- PrIrPt in Imma, under uniaxial strain of -1% in the [100] direction: r²SCAN (remark: doubtful: the cell isn't fully relaxed) DOS near E_F (about ±0.2 eV) 0.880 states/eV per atom, degree of spin polarisation around E_F 35.88 %, maximum local spin moment 1.990 μB, energy relative to the unstrained structure 3.949 meV per atom, tension-positive uniaxial stress -3.850 GPa
- WMoS4 in P-6m2, -3% uniaxial strain along [11-20]: GFN1-xTB (tight binding) (remark: doubtful: it relaxed to a cell whose proportions differ from the given one's by over 8%) lowest optical-branch frequency at the BZ center (negative for an imaginary mode) 21.98 1/cm
- SrRuIrGa2 in I-4m2: PBEsol+DMFT maximum PM-phase persistent d-shell moment 0.215 μB, maximum instantaneous local moment of a d shell 1.475 μB, quasi-particle mass in units of the bare band mass 1.168
- Ca2ThTe2S2 in Cmmm: r²SCAN theoretical VBM–CBM gap 1.1 eV